Simulation summary

Hf3Ru2Fe [P4/mmm] was studied in MACE-MPA-0 (machine-learned potential) (remark: without LO-TO splitting), where its top optical phonon equals 227 cm⁻¹.
Cu3Te2 [R32] (on the lattice of Pd3Te2) was studied in HISS, where its density of states within about 0.2 eV of the Fermi level equals 0.591 states/eV per atom.
BeCd3Te4 [Cm] was studied in r2SCAN+D4+SOC (remark: doubtful: it includes the strain energy of another functional's geometry), where its energy of formation equals -0.5 eV per atom.
Within r²SCAN, bismuth copper oxytelluride [No. 129] is found to have a volume of 20 Å³ per atom.
ordered MgSb0.25As1.75 [No. 1] was studied in WC (remark: doubtful), where its hole mass (harmonic mean over directions) equals 0.529 m_e.
Within HSE06, ordered Zn0.5Mg0.5Se0.25Te0.75 [No. 160] (-1% uniaxial strain along [11-20]) (remark: without LO-TO splitting) is found to have a top optical phonon of 292 cm⁻¹.
zinc-blende gallium antimonide [No. 216] (+0.8% biaxial strain in the (111) plane) was studied in optB86b-vdW, where its volume equals 30 Å³ per atom.
Within MS-PBEl, the Mn-Ag-Ga compound MnAgGa [No. 194] (on the lattice of MnCuGa) is found to have a net moment of 1.1 μB per atom.
vanadium cobalt carbide (V2CoC) [No. 160] was studied in PET-OMat-S (machine-learned potential) (remark: without LO-TO splitting), where its top optical phonon equals 727 cm⁻¹.
Within r²SCAN, V2Nb2CN3 [No. 25] is found to have a density of states within about 0.2 eV of the Fermi level of 0.489 states/eV per atom.
rock-salt gallium nitride was studied in HSE06+BSE, where its refractive index at 589 nm with excitons equals 2.847. In experiments on GaN (wurtzite, P63mc), the refractive index is 2.35 (at 1000 nm).
Within GGA-PBEsol, the La-Ti-Pd-Zn compound LaTiPd2Zn [No. 119] is found to have an energy of formation of -0.5 eV per atom.